Calculated properties

| Formula | System | Functional | Remark | Result |
|---|---|---|---|---|
| amorphous In-Zn oxide (In:Zn = 1:5) | O atom (bonded to 3 In and 1 Zn at 2.18 to 2.24 Å), defect-free, quenched sample 3 | r²SCAN | such values missed their lab check; a learned potential made the glass | ¹⁷O QCC (C_Q) -1.17 MHz; asymmetry parameter η of the electric field gradient tensor 0.58 |
| a-In-Ga-O (cation ratio In:Ga = 1:1) | O atom (bonded to 3 Ga; 3.09 Å from the defect) at an O vacancy holding one H (charge +1; as H on metal; the missing O was bonded to 3 Ga; nearest metals Ga at 1.7 Å, Ga at 2.0 Å, Ga at 2.3 Å, Ga at 3.3 Å and In at 3.5 Å) | HSE06 on r2SCAN geometries | such values missed their lab check; a learned potential made the glass | ¹⁷O QCC (C_Q) 5.23 MHz |
| amorphous In-Ga-Zn oxide (In:Ga:Zn = 1:1:2) | O atom (bonded to 1 In, 1 Ga and 2 Zn; 3.28 Å from the defect) at an O vacancy with one H 2.1 Å away (charge -1; as H on metal; the missing O was bonded to 1 Ga and 3 Zn; the metals nearest to the vacant site are Ga at 1.5 Å, Zn at 1.7 Å, Zn at 1.8 Å, Zn at 2.0 Å and Zn at 3.3 Å) | LAK on r2SCAN geometries | such values missed their lab check; a learned potential made the glass; it may ionize in a larger cell; metals trap two of the electrons, and in HSE06 such forms are almost never as stable as charge +1 | ¹⁷O QCC (C_Q) 2.51 MHz |
| a-In-Ga-O (cation ratio In:Ga = 1:2) | O atom (bonded to 2 In and 1 Ga at 1.84 to 2.12 Å), defect-free, quenched sample 4 | HSE06 on r2SCAN geometries | such values missed their lab check; a learned potential made the glass | ¹⁷O QCC (C_Q) 6.07 MHz |
| a-In-Ga-O (cation ratio In:Ga = 2:1) | O atom (bonded to 3 In and 1 Ga at 1.85 to 2.57 Å), defect-free, quenched sample 5 | HSE06 on r2SCAN geometries | such values missed their lab check; a learned potential made the glass | ¹⁷O QCC (C_Q) -2.37 MHz |
| amorphous In-Ga-Zn oxide (In:Ga:Zn = 2:1:2) | O atom (bonded to 1 In, 1 Ga and 2 Zn; 3.13 Å from the defect) at an O vacancy (charge 0; the missing O was bonded to 1 Ga and 3 Zn; nearest metals Zn at 1.2 Å, Ga at 1.9 Å, Zn at 2.3 Å, Zn at 2.6 Å and Zn at 3.6 Å) | LAK on r2SCAN geometries | such values missed their lab check; a learned potential made the glass | ¹⁷O QCC (C_Q) -2.58 MHz |
| a-Ga-Zn-O (cation ratio Ga:Zn = 5:1) | O atom (bonded to 2 Ga and 1 Zn at 1.81 to 2.07 Å), defect-free, quenched sample 8 | HSE06 on r2SCAN geometries | such values missed their lab check; a learned potential made the glass | ¹⁷O QCC (C_Q) 5.04 MHz |
| a-Ga-Zn-O (cation ratio Ga:Zn = 1:1) | O atom (bonded to 1 Ga and 2 Zn; 1.60 Å from the defect) at interstitial H (charge -1; as a hydroxyl; nearest metals Zn at 2.4 Å, Zn at 2.4 Å, Zn at 2.5 Å, Zn at 2.6 Å and Ga at 2.7 Å) | LAK on r2SCAN geometries | such values missed their lab check; a learned potential made the glass; metals trap two of the electrons; includes a lasting rearrangement of the glass | ¹⁷O QCC (C_Q) 2.63 MHz |